Computed values

Q: What does DFT (LDA) give for the (010) surface of CsH2N (P21/m) (10.4 Å film) (remark: doubtful: it includes the strain energy of another functional's geometry)?
A: The surface energy γ is 0.23 J m⁻².

Q: What does DFT-HSE06 give for the (11-20) CdMgSSe surface (P3m1) (4.2 Å film)?
A: The surface energy γ is 0.35 J m⁻².

Q: What does PET-OMat-S (machine-learned potential) give for a (10-10) slab of MgHfAs2 (magnesium hafnium arsenide) (R-3m) (5.5 Å film)?
A: The surface energy γ is 0.92 J m⁻².

Q: What does DFT-r2SCAN give for a (11-20) slab of CsZnAs (cesium zinc arsenide) (P-6m2) (6.3 Å film)?
A: The surface energy γ is 0.35 J m⁻².

Task: estimate the DFT (LDA) result for the (010) surface of Ag3Zn3Ga2 (C2/m) (6.8 Å film) (remark: doubtful: it includes the strain energy of another functional's geometry).
Answer: surface energy γ 1.30 J m⁻²

Q: What does r2SCAN+SOC give for a (10-10) slab of La-Pd-Al compound La2PdAl6 (P-3m1) (15.7 Å film) (remark: doubtful: it includes the strain energy of another functional's geometry)?
A: The surface energy γ is 0.95 J m⁻².

Task: estimate the DFT-r2SCAN result for the (10-11) surface of Co2Al3 (R-3m) (9.4 Å film).
Answer: surface energy γ 1.49 J m⁻²

Q: What does DFT (LDA) give for the (100) surface of CaNiPN (P4/nmm) (9.0 Å film) (remark: doubtful: it includes the strain energy of another functional's geometry)?
A: The surface energy γ is 1.57 J m⁻².